SnGe3Si2N8 [Pm, No. 6], neutral point defect V_Ge (site 2 of 3), 28 atoms/cell by DFT (PBE) -> mean outward shift of the defect site's first shell of neighbours 0.103 Å, largest shift of a host atom 0.212 Å
In2GaPAs2 [Imm2, No. 44], neutral point defect As_P, 30 atoms/cell by DFT (PBEsol) -> mean outward shift of the defect site's first shell of neighbours 0.069 Å, largest shift of a host atom 0.076 Å
kyanite (Al2SiO5), neutral point defect V_Si (site 1 of 2), 32 atoms/cell by r2SCAN meta-GGA -> mean outward shift of the defect site's first shell of neighbours 0.147 Å, largest shift of a host atom 0.238 Å
GaAlP2 [R3m, No. 160], neutral point defect Ga_Al, 28 atoms/cell by r2SCAN meta-GGA -> mean outward shift of the defect site's first shell of neighbours -0.008 Å, largest shift of a host atom 0.016 Å
HfZrCN [P3m1, No. 156], neutral point defect V_C, 36 atoms/cell by DFT (PBEsol) -> mean outward shift of the defect site's first shell of neighbours 0.095 Å, largest shift of a host atom 0.159 Å
PbBi2ZrO6 [R3, No. 146], neutral point defect V_Bi (site 1 of 2), 30 atoms/cell by DFT-LDA -> mean outward shift of the defect site's first shell of neighbours 0.386 Å, largest shift of a host atom 0.602 Å
Hf3Zr2S3Se7 [P3m1, No. 156], neutral point defect V_Se (site 2 of 7), 45 atoms/cell by r2SCAN+D3(BJ) -> mean outward shift of the defect site's first shell of neighbours 0.303 Å, largest shift of a host atom 0.327 Å
WMoS2Se2 [P-6m2], neutral Se-on-S antisite, 24-atom cell by rev-vdW-DF2 -> mean outward shift of the defect site's first shell of neighbours 0.026 Å, largest shift of a host atom 0.026 Å
Hg2CdTe3 [C2, No. 5], neutral point defect Hg_Cd, (001) biaxial strain ε = -1.2% (indexed on the ordered crystal's axes), 24 atoms per cell by DFT (PBE) -> mean outward shift of the defect site's first shell of neighbours 0.007 Å, largest shift of a host atom 0.065 Å
Hf2ZrTiO8 [Pm], neutral O vacancy (next to 2 Hf and 1 Ti), 24-atom cell by DFT (PBEsol) -> mean outward shift of the defect site's first shell of neighbours 0.008 Å, largest shift of a host atom 0.145 Å
Hf2V2GeSi [P4mm, No. 99], neutral point defect Si_Ge, 24 atoms/cell by DFT (PBEsol) -> mean outward shift of the defect site's first shell of neighbours -0.019 Å, largest shift of a host atom 0.024 Å
RbLaS2 [R-3m, No. 166], neutral point defect V_Rb, 28 atoms/cell by DFT (PBEsol) -> mean outward shift of the defect site's first shell of neighbours 0.070 Å, largest shift of a host atom 0.082 Å
ThAl3 [P6_3/mmc, No. 194], neutral point defect Th_Al, 24 atoms/cell by r2SCAN meta-GGA -> mean outward shift of the defect site's first shell of neighbours 0.066 Å, largest shift of a host atom 0.304 Å
γ-trisilicon tetranitride [Fd-3m, No. 227], neutral point defect V_Si (4-fold site), 28 atoms/cell by DFT (PBE) (remark: doubtful: the cell, or its vacuum, may be too small for this result) -> mean outward shift of the defect site's first shell of neighbours 0.314 Å, largest shift of a host atom 0.325 Å
InGaAl2O6 [R3, No. 146], neutral point defect V_Al (site 1 of 2), 40 atoms/cell by DFT (PBE) -> mean outward shift of the defect site's first shell of neighbours 0.219 Å, largest shift of a host atom 0.282 Å
CsRbNaScF6 [F-43m, No. 216], neutral point defect V_Na, 40 atoms/cell by DFT (PBEsol) -> mean outward shift of the defect site's first shell of neighbours 0.038 Å, largest shift of a host atom 0.167 Å
TiHfCN [R3m, No. 160], neutral point defect V_C, 28 atoms/cell by DFT (PBEsol) -> mean outward shift of the defect site's first shell of neighbours 0.100 Å, largest shift of a host atom 0.136 Å
WMoSe2Te2 [P3m1, No. 156], neutral point defect V_Se (next to 3 Mo), 24 atoms/cell by rev-vdW-DF2 -> mean outward shift of the defect site's first shell of neighbours -0.046 Å, largest shift of a host atom 0.057 Å
In2GaAlP4 [P-42m], neutral In-on-Ga antisite, 32-atom cell by DFT (PBE) -> mean outward shift of the defect site's first shell of neighbours 0.144 Å, largest shift of a host atom 0.144 Å
Fe3Co2Ni [P4/mmm, No. 123], neutral point defect V_Ni, 24 atoms/cell by DFT (PBEsol) (remark: doubtful: the result may have an error that comes from the set-up or the analysis) -> mean outward shift of the defect site's first shell of neighbours -0.048 Å
GaAlSb2 [P3m1, No. 156], neutral point defect V_Sb (next to 1 Al and 3 Ga), 36 atoms/cell by DFT (PBEsol) -> mean outward shift of the defect site's first shell of neighbours -0.412 Å, largest shift of a host atom 0.774 Å
NbWCN [Pmm2, No. 25], neutral point defect V_N, 32 atoms/cell by DFT (PBE) -> mean outward shift of the defect site's first shell of neighbours 0.008 Å, largest shift of a host atom 0.029 Å
GeSi7 [I-42m], neutral Si vacancy (site 1 of 3), 32-atom cell by r2SCAN meta-GGA -> mean outward shift of the defect site's first shell of neighbours -0.111 Å, largest shift of a host atom 0.128 Å
SiGe [C2/c, No. 15], neutral point defect V_Ge, 64 atoms/cell by DFT (PBEsol) -> mean outward shift of the defect site's first shell of neighbours -0.327 Å, largest shift of a host atom 0.372 Å